DFT results

According to the Wannier-Mott model (on r2SCAN's masses and permittivity), Mg2CdTe3 (Cc) (remark: by the Wannier-Mott model) has a lowest singlet exciton binding energy based on G0W0 quasiparticle energies of 0.052 eV.
According to the Wannier-Mott model (on r2SCAN's masses and permittivity), Zn2GeS4 (I-42m) (remark: by the Wannier-Mott model) has a lowest singlet exciton binding energy based on G0W0 quasiparticle energies of 0.0951 eV.
According to the Wannier-Mott model (on r2SCAN's masses and permittivity), Ba2CdTe3 (Pnma) (remark: by the Wannier-Mott model) has a lowest singlet exciton binding energy based on G0W0 quasiparticle energies of 0.075 eV.
At the the Wannier-Mott model (on r2SCAN's masses and permittivity) level, CsLuCdTe3 (Cmcm) (remark: by the Wannier-Mott model) shows a lowest singlet exciton binding energy based on G0W0 quasiparticle energies of 0.088 eV.